At the r2SCAN level, amorphous lanthanum hafnium tantalum oxide (Hf/(La+Hf+Ta) = 0.34, Ta/(La+Hf+Ta) = 0.05) (remark: a learned potential made the glass) shows a static dielectric constant of 25.6.